First-principles data

According to DFT (r2SCAN), YMn2Co in Cmcm has an energy of formation of 0.01 eV per atom. At the DFT (r2SCAN) level, Mg₃B₇O₁₃Cl(331) surface in F4̄3c, No. 219 shows a surface energy of 1.28 J/m². According to r2SCAN+rVV10, Cr₂SnSe₅ in C2/m, No. 12 has a net moment of 0.00 μB per atom. At the r2SCAN+U level, layered LiVO2 in R-3m shows a density of 4.17 g/cm³ and an energy above competing phases of -26 meV/atom. Measurements on it find a density of 4.4 g/cm³. According to r2SCAN+rVV10, VCu₃P₂ in P2₁/m, No. 11 has a density of 6.44 g/cm³, an energy above competing phases of 108 meV/atom, a cohesive energy of 4.33 eV/atom and a states at Fermi level of 0.21 per eV per atom. At the r2SCAN+rVV10 level, Sb₂SiS₆ in P1̄, No. 2 shows a computed band gap of 1.86 eV. At the r2SCAN+rVV10 level, WOSe in Imm2, No. 44 shows a net moment of 0.00 μB per atom. At the DFT (r2SCAN) level, Bi₂O₃(SeO₄) in P2₁, No. 4 (remark: not an altermagnet) shows a spin polarisation of a current along its best direction of 0.00 %, a largest altermagnetic splitting of 0.00 eV and a mean altermagnetic splitting of 0.000 eV. According to r2SCAN+U, NiTiO3 in R3c has a bulk modulus of 198 GPa. According to DFT-PBEsol, SrScO in P2/m, No. 10 (remark: the magnetic order is undecided) has a net moment of 0.02 μB per atom. At the r2SCAN+rVV10 level, CdZn₂BAs₄ in I4̄2m, No. 121 shows a volume of 20.5 Å³ per atom. According to DFT (r2SCAN), TiNb₃PS₅ in P2₁, No. 4 has a density of 4.77 g/cm³, an energy above competing phases of 50 meV/atom, a cohesive energy of 5.54 eV/atom and a states at Fermi level of 0.13 per eV per atom. According to DFT (r2SCAN), Ca₈La₁₂Fe₈AgC₁₂Sb₇ in Fm3̄m, No. 225 has a largest atomic moment of 1.07 μB, a magnetisation of 0.00 T, a size of the spin polarisation at Fermi level of 0.00 % and a lead of parallel spins over the best other order of -8 meV per magnetic atom. At the DFT (r2SCAN) level, CeTiGe2 in P4/mmm shows a largest atomic moment of 1.01 μB, a magnetisation of 0.00 T, a size of the spin polarisation at Fermi level of 0.00 % and a lead of parallel spins over the best other order of -6 meV per magnetic atom. According to r2SCAN+U, Cu₃NiO₄ in Pmma, No. 51 has a net moment of 0.00 μB per atom. According to r2SCAN+rVV10, Y₂HgS₄(103) surface in I4̄m2, No. 119 (remark: may be polar) has a surface energy of 1.02 J/m².